DFT results

Calculations on rubidium potassium selenide (RbKSe5) [#8] with r2SCANh yield a calculated minimum direct band gap of 1.588 eV.
Calculations on ZnAg2SiSSe3 [#8] with DFT-HSE06 yield a calculated minimum direct band gap of 1.650 eV.
With GLLB-SC, we obtain for Ga4In2TeS3Se2 [#8] a calculated minimum direct band gap of 2.143 eV.
With HSE06+D3, we obtain for TiSHCl [R3m] (+1.6% biaxial strain in the (0001) plane) a calculated minimum direct band gap of 2.221 eV, a hole effective mass (harmonic mean over directions) of 0.992 m₀, a strain energy of 5.039 meV per atom and an average in-plane stress (tensile positive) of 3.714 GPa.
With B3PW91, we obtain for bismuthinite (Bi2S3) [#62] (under 6 GPa) a calculated minimum direct band gap of 2.114 eV. Experimentally, Bi2S3 (Pnma) has a smallest direct gap of 1.7 eV (electrodeposited film).
With DFT-HSE06, we obtain for zinc lead tin sulfide (ZnPb2SnS4) [#12] a calculated minimum direct band gap of 1.026 eV.
With LC-ωPBE, we obtain for SnZnSe2 [P3m1] a calculated minimum direct band gap of 5.043 eV.
With DFT-r2SCAN, we obtain for ZrCaTeO6 [#149] a calculated minimum direct band gap of 3.618 eV.
Calculations on barium lead aluminum oxide (BaPbAl4O8) [#6] with DD-PBE0 yield a calculated minimum direct band gap of 6.980 eV.
Calculations on hexagonal diamond Si [#194] (+2.25% shear deformation between [11-20] and [0001]) with sX-LDA yield a calculated minimum direct band gap of 1.250 eV and a hole effective mass (harmonic mean over directions) of 0.259 m₀. As measured, unstrained Si (Fd-3m) has a smallest direct gap of 3.37 eV (0 K, at Gamma point). As measured, unstrained Si (phase not stated) has a hole mass of 0.16 m_e (smallest effective mass).
Calculations on cadmium beryllium oxide (Cd2Be3O5) [#119] with DFT-HSE06 yield a calculated minimum direct band gap of 2.822 eV.
With DFT-HSE06, we obtain for barium molybdenum sulfide (BaMoS4) [#88] (+0.8% isotropic strain within the (001) plane) a calculated minimum direct band gap of 1.988 eV, a strain energy of 0.424 meV per atom and an average in-plane stress (tensile positive) of 0.352 GPa.
With GW (G0W0@HSE06), we obtain for Mo3S4Se2 [Cm] (at 6 GPa) a calculated minimum direct band gap of 1.486 eV.
With DFT (LDA), we obtain for ScInS2 [R3m] (at 2 GPa) (remark: doubtful: the gap is so narrow that the bands may be crossed or inverted) a calculated minimum direct band gap of 1.350 eV.
Calculations on ordered Cd0.2Zn0.8S0.4Se0.6 [#44] with r2SCAN+rVV10 yield a calculated minimum direct band gap of 1.731 eV.
Calculations on Ba3SiSe [#74] with DFT-r2SCAN yield a calculated minimum direct band gap of 0.500 eV.